DFT results

crystal & space group & case & method & work function Φ [eV] \\
\hline
CaAg6Ga2 & P4/mmm & (113) surface & r2SCAN & 4.1 \\
TiP-type ZrAs & - & (101̄2)-oriented surface & r2SCAN+rVV10 & 3.4 \\
Ho₃Tl₅ & #63 & (110)-oriented surface & r2SCAN & 3.8 \\
NbMoB & #63 & (111)-oriented surface & r2SCAN & 4.5 \\
LiWRu₂ & #225 & (110)-oriented surface & r2SCAN & 4.4 \\
antiperovskite Nd₃PbN & - & (211)-oriented surface & r2SCAN & 2.6 \\
Ir₄ZnB₃ & #47 & (001)-oriented surface & r2SCAN & 3.9 \\
L21 Cu₂HfAl & - & (211)-oriented surface & r2SCAN & 4.0 \\
ScNiSn & Pnma & (101) surface, no spin & r2SCAN & 3.7 \\
Ni₅Ge₃ & #15 & (011)-oriented surface, no spin & r2SCAN & 4.8 \\
Hf₄NiGe₄ & #12 & (112̄)-oriented surface, no spin & r2SCAN & 4.4 \\
Mg6Ag3Cd & P21/m & (010) surface & r2SCAN & 4.0 \\